DFT results

| crystal | symmetry | system | functional | remark | E$_{surf}$ [J m-2] |
|---|---|---|---|---|---|
| Ni$_{2}$AuSn$_{2}$Sb$_{2}$ (nickel gold tin antimonide) | R-3m | (10-11) surface, t$_{film}$ = 3.7 Å | DFT (r2SCAN) | - | 0.53 |
| Rh-Co compound RhCo | I4$_{1}$/amd | (100) surface, t$_{film}$ = 7.2 Å | DFT (LDA) | doubtful: it includes the strain energy of another functional's geometry | 3.28 |
| Ir-Ni compound Ir$_{2}$Ni | I4/mmm | (001) surface, t$_{film}$ = 5.4 Å | vdW-DF3-opt1 | doubtful: it includes the strain energy of another functional's geometry | 3.35 |
| Ir-Rh compound Ir$_{4}$Rh | R-3m | (10-11) surface, t$_{film}$ = 7.0 Å | DFT (r2SCAN) | - | 3.02 |
| Ru-Co-Ni-Al compound Ru$_{2}$CoNi$_{2}$Al$_{3}$ | R3m | (11-20) surface, t$_{film}$ = 10.2 Å | SevenNet-0 (machine-learned potential) | - | 1.88 |
| RaCa$_{2}$Sb$_{2}$ (radium calcium antimonide) | P-3m1 | (10-11) surface, t$_{film}$ = 11.9 Å | N12 | - | 0.33 |
| Zr-Co-Al compound Zr$_{2}$Co$_{2}$Al | P4/mbm | (100) surface, t$_{film}$ = 13.7 Å | SOGGA | doubtful: it includes the strain energy of another functional's geometry | 2.34 |
| Pd-Au compound PdAu$_{2}$ | R-3m | (10-11) surface, t$_{film}$ = 8.6 Å | EAM (force field) | - | 1.33 |
| Sc-Au-Zn compound ScAu$_{2}$Zn | Fm-3m | (110) surface, t$_{film}$ = 9.2 Å | hybrid DFT (HSE06) | doubtful: it includes the strain energy of another functional's geometry | 1.11 |
| Y-Zn-Ga compound Y$_{3}$Zn$_{2}$Ga | P4/mmm | (110) surface, t$_{film}$ = 7.5 Å | hybrid DFT (HSE06) | doubtful: it includes the strain energy of another functional's geometry | 1.13 |
| SrAg$_{2}$GaSi (strontium silver gallium silicide) | I4mm | (100) surface, t$_{film}$ = 6.7 Å | HISS | doubtful: it includes the strain energy of another functional's geometry | 0.97 |
| Ru-Ni-Cu-Al compound RuNiCuAl$_{2}$ | I4mm | (100) surface, t$_{film}$ = 7.4 Å | DFT-PBEsol | - | 2.55 |
| ScNb$_{2}$B$_{6}$ (scandium niobium boride) | P6/mmm | (10-10) surface, t$_{film}$ = 4.6 Å | DFT (r2SCAN) | - | 3.82 |
| Ca$_{2}$Ni$_{2}$GaC (calcium nickel gallium carbide) | Immm | (100) surface, t$_{film}$ = 8.0 Å | hybrid DFT (HSE06) | doubtful: it includes the strain energy of another functional's geometry | 1.39 |
| Ag$_{2}$Te$_{2}$Se | C2/m | (100) surface, t$_{film}$ = 6.9 Å | vdW-DF2 | doubtful: it includes the strain energy of another functional's geometry | 0.36 |
| Y$_{5}$HfP$_{6}$ (yttrium hafnium phosphide) | C2/m | (010) surface, t$_{film}$ = 11.7 Å | DFT (r2SCAN) | - | 1.55 |